First-principles data

monoclinic SbSe2 (C2/m), ε_biax = -1% in the (001) plane
functional: HSE06+D3
(001) out-of-plane strain: 1.373 %

ScAg2O4 (I41/a), +2% biaxial strain in the (001) plane
functional: DFT (r2SCAN)
(001) out-of-plane strain: -1.616 %

tetragonal BaSnZrTiO6 (P4mm), ε_biax = -0.75% in the (001) plane
functional: DFT (r2SCAN)
(001) out-of-plane strain: 1.504 %

tetragonal Yb2Eu2Bi2O (I4/mmm), ε_biax = +4.5% in the (001) plane
functional: DFT (PBEsol)
(001) out-of-plane strain: -1.987 %

tetragonal CoPtNi3Al5 (I4mm), ε_biax = -3% in the (001) plane
functional: DFT (r2SCAN)
(001) out-of-plane strain: 4.877 %

tetragonal FeCo2Ge (P4/mmm), ε_biax = -0.8% in the (001) plane
functional: DFT (PBEsol)
(001) out-of-plane strain: 1.260 %

scheelite ScVO4, ε_biax = +1% in the (001) plane
functional: hybrid DFT (HSE06)
(001) out-of-plane strain: -0.944 %

tetragonal V4CrCo3 (P4/mmm), ε_biax = -1% in the (001) plane
functional: DFT (PBEsol)
(001) out-of-plane strain: 1.152 %

tetragonal MgSc2Fe (P4/mmm), ε_biax = -1% in the (001) plane
functional: DFT (r2SCAN)
(001) out-of-plane strain: 1.012 %

tetragonal Hf3Ga2 (P4/mbm), ε_biax = +2% in the (001) plane
functional: DFT (r2SCAN)
(001) out-of-plane strain: -3.572 %

tetragonal FeSn4 (P4/mcc), ε_biax = +1% in the (001) plane
functional: DFT (PBEsol)
(001) out-of-plane strain: -0.863 %

zircon-type HfSiO4, ε_biax = +1% in the (001) plane
functional: hybrid DFT (HSE06)
(001) out-of-plane strain: -0.588 %

tetragonal Ru2Cu7Al3 (I-4m2), ε_biax = +1% in the (001) plane
functional: DFT (r2SCAN)
(001) out-of-plane strain: -1.688 %

HfTiO4 (P-421m), +1.6% biaxial strain in the (001) plane
functional: DFT (PBEsol)
(001) out-of-plane strain: -0.922 %

D022 NbNi3, ε_biax = -0.75% in the (001) plane
functional: DFT (r2SCAN)
(001) out-of-plane strain: 0.787 %

YSc2Pd3 (P4/mmm), -1.6% biaxial strain in the (001) plane
functional: DFT (r2SCAN)
(001) out-of-plane strain: 1.430 %